Calculated properties

As4 Ge1 Si1 Zn2 [I-4, No. 82] | Boltzmann equation in r²SCAN | proportion of κ$_L$ due to wave-like phonon tunnelling at 300 K (Boltzmann equation, r2SCAN) 0.52 % | lattice thermal conductivity anisotropy ratio κ$_{max}$/κ$_{min}$ at 300 K (BTE, r2SCAN) 1.02 | lowest directional κ$_L$ at 300 K (r2SCAN, phonon BTE) 19.12 W/mK | mean phonon Γ/ω at 300 K (r2SCAN BTE) 0.54 % | isotropic average of the lattice thermal conductivity tensor at 300 K (Boltzmann transport, r2SCAN meta-GGA) 19.33 W/mK